First-principles data

crystal & system & theory & remark & mean formation energy per adsorbate (23.5 per nm², against F2(g)) [eV] \\
\hline
Ir(100) with an adlayer of F atoms & A = 1.19 nm² & optB88-vdW//rev-vdW-DF2 & a forced packing, past saturation & -1.34 \\